First-principles data

When Hg5Se4Te in R3m is calculated with Stillinger-Weber (force field), the modulus of rigidity (Hill average) is 17.07 GPa, the Young's modulus (Voigt–Reuss–Hill average) is 45.85 GPa, the C11 is 72.19 GPa, the C12 is 37.06 GPa, the C13 is 35.26 GPa and the C33 is 78.01 GPa.

When orthorhombic LuAt₃ in Cmcm is calculated with rVV10 (remark: without LO-TO splitting), the highest optical phonon frequency at Γ is 125 cm^-1.

When tetragonal Cu₂NaAsTe₄ in I4̄2m is calculated with HSE06, the enthalpy of formation is -0.26 eV per atom.

We ran PBEsol on rhombohedral NaICl₆ in R3̄ and found that its average electron effective mass is 2.86 m0.

We ran PBEsol on tetragonal In₅AuS₄Se₄ in P4̄2m (remark: without LO-TO splitting) and found that its highest optical phonon frequency at Γ is 306 cm^-1.

When monoclinic Ta₄SrBaO₁₂ in P2/m is calculated with PBEsol, the modulus of rigidity (Hill average) is 62.28 GPa, the Young's modulus (Voigt–Reuss–Hill average) is 161.1 GPa, the highest Γ-point phonon frequency of the simulation cell is 836.3 cm^-1, the Hill-averaged Poisson ratio is 0.293, the polycrystalline longitudinal sound velocity is 5.220 km s⁻¹ and the isotropic aggregate VS is 2.823 km s⁻¹.

When Mg3ScGaO6 in R3m is calculated with r2SCAN+D3(BJ)-ATM, the enthalpy of formation is -2.96 eV per atom.

As measured, unstrained AlSrSi (phase not stated) has a band gap of 0 eV (a metal, no gap). When orthorhombic AlSrSi in Cmcm (at the lattice parameters of CaAlSi) is calculated with HSE06, the calculated Eg is 0.00 eV.

When CsWBr6 in R-3m (+1.5% biaxial strain in the (0001) plane) is calculated with PBEsol, the average DOS within approximately ±0.2 eV of the Fermi level is 1.247 states/eV per atom, the E_strained − E_unstrained is 1.078 meV per atom and the mean in-plane stress (negative in compression) is 0.273 GPa.

When hexagonal CdKSb in P6₃/mmc is calculated with PBEsol, the enthalpy of formation is -0.36 eV per atom.

We ran WC on cubic MnTi₃Co₄ in Im3̄m and found that its total magnetic moment per atom is 0.80 μB/atom.

When trigonal Rh₉TiTa₂ in P3̄m1 is calculated with PBEsol (remark: without LO-TO splitting), the highest optical phonon frequency at Γ is 263 cm^-1.